| Compound | Symmetry | Theory | Result |
|---|---|---|---|
| tetragonal MnB2H8 | No. 142 | DFT (r2SCAN) | nearest neighbours (B–H) 1.22 Å; nearest neighbours (Mn–H) 2.05 Å |
| cubic AuY3N | No. 221 | DFT (r2SCAN) | nearest neighbours (Y–N) 2.37 Å; nearest neighbours (Y–Au) 3.35 Å |
| orthorhombic PtLaGeSi | No. 63 | DFT (r2SCAN) | nearest neighbours (Pt–Si) 2.45 Å; nearest neighbours (Pt–Ge) 2.52 Å; nearest neighbours (La–Si) 3.27 Å |
| Nb5AlP2 | I4/mcm | DFT (r2SCAN) | nearest neighbours (Nb–P) 2.54 Å; nearest neighbours (Nb–Al) 2.79 Å |
| Li3AgO3 | P42/mnm | DFT (r2SCAN) | nearest neighbours (Li–O) 1.91 Å; nearest neighbours (Ag–O) 1.98 Å |
| hexagonal Cr5P3 | No. 193 | DFT (r2SCAN) | nearest neighbours (Cr–P) 2.30 Å |
| triclinic C7H3FIN | No. 2 | r2SCAN+rVV10 | nearest neighbours (C–H) 1.08 Å; nearest neighbours (C–N) 1.16 Å; nearest neighbours (C–F) 1.34 Å; nearest neighbours (C–C) 1.38 Å; nearest neighbours (C–I) 2.09 Å |
| cubic MgBi3Ba4O12 | No. 229 | DFT (r2SCAN) | nearest neighbours (Bi–O) 2.10 Å; nearest neighbours (Mg–O) 2.15 Å; nearest neighbours (Ba–O) 3.01 Å |
| cubic RuMnTaTi | No. 216 | DFT (r2SCAN) | nearest neighbours (Ta–Mn) 2.65 Å; nearest neighbours (Ti–Mn) 2.65 Å; nearest neighbours (Ti–Ru) 2.65 Å |
| rhombohedral In2Ni15La2 | No. 166 | DFT (r2SCAN) | nearest neighbours (Ni–Ni) 2.44 Å; nearest neighbours (Ni–In) 2.57 Å; nearest neighbours (La–Ni) 2.96 Å |
| tetragonal AuNi2Sc5 | No. 140 | DFT (r2SCAN) | nearest neighbours (Ni–Ni) 2.60 Å; nearest neighbours (Sc–Ni) 2.66 Å; nearest neighbours (Sc–Au) 2.99 Å |
| monoclinic Ag2Ca3Ge4 | No. 12 | DFT (r2SCAN) | nearest neighbours (Ge–Ge) 2.40 Å; nearest neighbours (Ag–Ge) 2.54 Å; nearest neighbours (Ca–Ge) 3.10 Å |
| AgSbO3 | C2/m | DFT (r2SCAN) | nearest neighbours (Sb–O) 1.99 Å; nearest neighbours (Ag–O) 2.33 Å |
| monoclinic Al(NO3)3·6H2O | No. 15 | r2SCAN+rVV10 | nearest neighbours (H–O) 0.98 Å; nearest neighbours (N–O) 1.24 Å; nearest neighbours (Al–O) 1.87 Å |
| Sr2Pt3InGe4 | P-4m2 | DFT (r2SCAN) | nearest neighbours (Pt–Ge) 2.49 Å; nearest neighbours (In–Ge) 2.71 Å; nearest neighbours (Sr–Ge) 3.32 Å |
| Cs2BaNpO5 | Immm | r2SCAN+U | nearest neighbours (Np–O) 2.03 Å; nearest neighbours (Ba–O) 3.02 Å; nearest neighbours (Cs–O) 3.04 Å |